Calculated properties

formula, symmetry, case, theory, remark, result, measured
Zn3SSe2, P3m1, uniaxial strain ∥ [1-100]: +0.5%, GLLB-SC, -, hole mass (harmonic mean over directions) 0.317 m_e, -
Ge3SiO8, C2/m, "+2% uniaxial deformation along [001], cell otherwise fixed", PBE, -, calculated band gap 1.71 eV, -
GaNbC2, P6_3mc, +1.5% (11-20) biaxial strain, WC, -, "energy relative to the unstrained cell 4.418 meV/atom; mean in-plane stress, positive in tension 3.580 GPa", -
GaInAl2N4, P4/mmm, at a pressure of 8 GPa, AM05, doubtful, hole mass (harmonic mean over directions) 0.429 m_e, -
Hf3Zr2N5, R-3m, -, PET-OMAD-S (machine-learned potential), -, volume 11.5 Å³/atom, -
double perovskite LiSr2ReO6, Fm-3m, uniaxial strain ∥ [111]: +2%, r²SCAN+SOC, -, "hole mass (harmonic mean over directions) 1.668 m_e; energy relative to the unstrained cell 2.613 meV/atom; uniaxial stress, positive in tension 3.427 GPa", -
WMoS2Se2, P-6m2, uniaxial strain ∥ [1-100]: +1.5%, r²SCAN+D3(BJ)-ATM, -, mean electron effective mass 0.41 m_e, -
thallium, P6_3/mmc, -1% (0001) biaxial strain, PBE, doubtful, energy relative to the unstrained cell 1.004 meV/atom, -
LaGa2, P6/mmm, constrained to the LaCu2 lattice, LDA, -, density of states within about 0.2 eV of the Fermi level 0.622 states/eV per atom; mean Fermi velocity 4.254 10⁵ m/s, -
hafnium carbide, Fm-3m, constrained to the HfN lattice, PET-OMat-S (machine-learned potential), -, longitudinal speed of sound in a polycrystal 6.593 km/s; transverse speed of sound in a polycrystal 3.907 km/s; elastic Debye temperature 568.3 K, "unstrained HfC (NaCl type, Fm-3m): Debye temperature 461 K (298 K, diffraction, X-ray Debye-Waller factors)"
Bi2Sb2Te3Se3, -, "two-dimensional structure, +1.6% in-plane biaxial strain", LDA, -, calculated smallest direct gap 0.743 eV, -
Ti3NiSi4, Pm, -3% (100) biaxial strain, MACE-MPA-0 (machine-learned potential), -, "energy relative to the unstrained cell 15.96 meV/atom; mean in-plane stress, positive in tension -6.062 GPa", -
Ru2B3, P63/mmc, "+1% biaxial strain in the (0001) plane, other dimensions held", LDA, -, "density of states within about 0.2 eV of the Fermi level 0.205 states/eV per atom; energy relative to the unstrained cell 4.051 meV/atom; mean in-plane stress, positive in tension 7.012 GPa", -
AlBAs2, Cmm2, -, PET-OMAD-S (machine-learned potential), doubtful: it includes the strain energy of another functional's geometry, formation energy 0.45 eV/atom, -
MgCd2Se3, P2_1, uniaxial strain ∥ [010]: -1%, vdW-DF, -, calculated band gap 1.49 eV, -
In3Ga2P3As2, Imm2, -0.75% biaxial strain in the (010) plane, SevenNet-0 (machine-learned potential), -, volume 25.0 Å³/atom, -